Formula	Symmetry	System	Method	Remark	Result
the reaction Ni(EtCp)2(g) + Al(C2H5)3(g) → NiAl(s) + 2 cyclo[C(CHCH3)CHCHCHCH](g) + 3 C2H4(g) + 5/2 H2(g)	-	-	ωB97M-V with measured sublimation enthalpies and rev-vdW-DF2's formation energy of the solid	this method missed its lab check	reaction enthalpy at 298 K 2.79 eV
non-crystalline SiO₂ with 4.1 surface OH groups per square nanometer	-	Mo(CO)6 adsorbed on a full inhibitor layer of 2,2,6,6-tetramethyl-3,5-heptanedione (enol) (bound by Hthd + OH* → C11H19O2* + H2O; 1.4 per nm²), 1.45 nm² cell	optB88-vdW//r2SCAN+rVV10	not checked against measurements; one patch of a glass that a learned potential made; the reference layer relaxed to a lower form; the slab has a lower form	molecular adsorption energy (negative if bound) -0.76 eV
gas-phase dissociative ionization e⁻ + MgCp(SMe) → Mg(SMe) + Cp⁺ + 2 e⁻	-	-	B2GP-PLYP-D3(BJ)//ωB97X-D3(BJ)	not checked against measurements	thermochemical threshold energy at 0 K 11.75 eV
zinc-blende aluminum arsenide	F4̄3m	chlorine interstitial, with the pure elements as reservoirs	DFT-HSE06	a lower state may be missing; not checked against measurements	formation energy with Fermi level in mid gap 1.53 eV; most stable charge with Fermi level in mid gap 1 e; formation energy with Fermi level at valence band top (charge +1) 0.49 eV; formation energy with Fermi level at valence band top (charge -1) 2.67 eV
Mo(CO)₆ adsorbed on monolayer MoS₂ (freestanding)	-	coverage 0.72 per nm², intact	HSE06-D3//r2SCAN+rVV10	not checked against measurements	adsorption energy (negative if bound) -0.58 eV
electron-attachment-induced NH₂ loss from gas-phase HfCl₂(NH₂)₂ giving HfCl₂(NH₂)⁻	-	-	CCSD(T)//ωB97X-D3(BJ)	not checked against measurements	thermochemical threshold energy at 0 K 3.49 eV
bare Ni(111) following sulfur adsorption, 19.2 × 10¹⁴ cm⁻² S added	-	reaction S(g) → S(surface), 0.62 nm² cell	r2SCAN+rVV10	this method missed its lab check; a rebuilt layer, which a real surface needn't reach; its electronic state is in doubt	mean reaction energy (from zero up to this coverage) -4.33 eV
a-InZnO (In:Zn = 1:5)	-	O atom (bonded to 4 Zn at 1.92 to 2.09 Å), defect-free, quenched sample 1	r2SCAN with semicore states	such values missed their lab check; a learned potential made the glass; the sign means little, as η is near 1	quadrupole coupling C_Q of ¹⁷O 1.57 MHz
(2×2)-O_fcc/Ir(111) at θ_O = 0.25	-	O atom (bonded to H, and to Ir of the surface) of intact adsorbed OH, coverage 0.98 per nm²	RPBE ΔSCF on r2SCAN+rVV10 geometries	not checked against measurements	core-level O 1s binding-energy shift (relative to O bonded to 2 H in gaseous H2O, after adding the adsorbate-free surface's work function) -4.85 eV
amorphous InGaZnO4 of low density (5.53 g/cm³)	-	O atom (bonded to 4 In; 3.14 Å from the defect) at interstitial H (charge +1; as a hydroxyl; nearest metals Zn at 2.4 Å, Ga at 2.5 Å, Ga at 2.5 Å, In at 2.6 Å and In at 3.0 Å)	LAK on r2SCAN geometries	such values missed their lab check; a learned potential made the glass	quadrupole coupling C_Q of ¹⁷O 2.28 MHz
polar orthorhombic (Pca21) HfO2 with Al on 6.25% of the cation sites and compensating vacancies on 1.56% of the O sites	-	(001) film at -1% biaxial strain, one quasi-random Hf30Al2O63 cell, uniform polarization reversal with the polar and spacer layers swapping roles	DFT-PBEsol	not checked against measurements	switching barrier 59.1 meV per formula unit; energy of the reversed state relative to the start, with the dopants left in place 26.8 meV per formula unit; spontaneous polarization (half the charge switched along c) 49.2 μC/cm²
a-InZnO (In:Zn = 1:1)	-	In atom (bonded to 5 O; 3.89 Å from the defect) at an O vacancy (charge 0; the missing O was bonded to 1 In and 3 Zn; nearest metals Zn at 1.4 Å, Zn at 1.8 Å, Zn at 1.9 Å, In at 2.3 Å and Zn at 3.0 Å)	HSE06 on r2SCAN geometries	such values missed their lab check, which had only other elements; a learned potential made the glass	quadrupole coupling C_Q of ¹¹⁵In -333 MHz